Computed values

Formula & Symmetry & System & Theory & Remark & Result \\
\hline
WRuCoAl$_{9}$ intermetallic & R3, #146 & - & PBEsol+DMFT & - & highest long-lived on-site d-electron moment in the paramagnetic (PM) phase 0.724 Bohr magnetons; largest equal-time local magnetic moment of any d shell 1.443 Bohr magnetons; ratio of the quasiparticle effective mass to the band mass 2.165 \\
Ni$_{2}$CuS$_{6}$ (nickel copper sulfide) & C2/m, #12 & keeping the Ni$_{2}$CuSe$_{6}$ lattice & PBEsol+DMFT & - & highest long-lived on-site d-electron moment in the paramagnetic (PM) phase 0.051 Bohr magnetons; largest equal-time local magnetic moment of any d shell 1.115 Bohr magnetons; ratio of the quasiparticle effective mass to the band mass 1.063 \\
PdAuSn intermetallic & F$\bar{4}$3m, #216 & keeping the AgAuSn lattice & PBEsol+DMFT & - & highest long-lived on-site d-electron moment in the paramagnetic (PM) phase 0.018 Bohr magnetons; largest equal-time local magnetic moment of any d shell 0.664 Bohr magnetons; ratio of the quasiparticle effective mass to the band mass 1.019 \\
C10H24N2NiO6 & C2 & at 2 GPa & PBEsol+DMFT & - & highest long-lived on-site d-electron moment in the paramagnetic (PM) phase 1.850 Bohr magnetons; largest equal-time local magnetic moment of any d shell 1.891 Bohr magnetons \\
Hf$_{6}$CoSe$_{2}$ (hafnium cobalt selenide) & P$\bar{6}$2m, #189 & - & PBEsol+DMFT & - & highest long-lived on-site d-electron moment in the paramagnetic (PM) phase 0.100 Bohr magnetons; largest equal-time local magnetic moment of any d shell 1.439 Bohr magnetons; ratio of the quasiparticle effective mass to the band mass 1.044 \\
Cr$_{2}$Au$_{3}$Cu intermetallic & P4/mmm, #123 & - & PBEsol+DMFT & not the ground state & highest long-lived on-site d-electron moment in the paramagnetic (PM) phase 4.318 Bohr magnetons; largest equal-time local magnetic moment of any d shell 4.405 Bohr magnetons \\
Ti3SiC & Pm-3m & - & PBEsol+DMFT & - & highest long-lived on-site d-electron moment in the paramagnetic (PM) phase 0.186 Bohr magnetons; largest equal-time local magnetic moment of any d shell 1.610 Bohr magnetons; ratio of the quasiparticle effective mass to the band mass 1.200 \\
ZnMnSr$_{2}$O$_{2}$SeS & P3m1, #156 & - & PBEsol+DMFT & - & highest long-lived on-site d-electron moment in the paramagnetic (PM) phase 4.791 Bohr magnetons; largest equal-time local magnetic moment of any d shell 4.813 Bohr magnetons \\
Sn$_{4}$FeAl$_{2}$O (tin iron aluminum oxide) & P$\bar{3}$m1, #164 & - & PBEsol+DMFT & - & highest long-lived on-site d-electron moment in the paramagnetic (PM) phase 1.264 Bohr magnetons; largest equal-time local magnetic moment of any d shell 2.056 Bohr magnetons; ratio of the quasiparticle effective mass to the band mass 1.909 \\
Heusler Co$_{2}$MnSi & Fm$\bar{3}$m, #225 & biaxially strained by +2.4% in the (001) plane, cell otherwise fixed & PBEsol+DMFT & - & highest long-lived on-site d-electron moment in the paramagnetic (PM) phase 3.356 Bohr magnetons; largest equal-time local magnetic moment of any d shell 3.547 Bohr magnetons \\
CoRh$_{4}$ intermetallic & I4/m, #87 & - & PBEsol+DMFT & - & highest long-lived on-site d-electron moment in the paramagnetic (PM) phase 1.028 Bohr magnetons; largest equal-time local magnetic moment of any d shell 1.766 Bohr magnetons; ratio of the quasiparticle effective mass to the band mass 1.757 \\
Mo$_{3}$NbSe$_{7}$Te & P3m1, #156 & - & PBEsol+DMFT & - & highest long-lived on-site d-electron moment in the paramagnetic (PM) phase 0.224 Bohr magnetons; largest equal-time local magnetic moment of any d shell 1.768 Bohr magnetons; ratio of the quasiparticle effective mass to the band mass 1.143 \\